Calculated properties

With rVV10, we obtain for AsBr4Cd4Sb3 (Cm) (remark: doubtful: the cell and its end members may not have kept one structure) an energy of mixing from CdSbBr and CdAsBr in the P21/m structure of 1.489 meV/atom.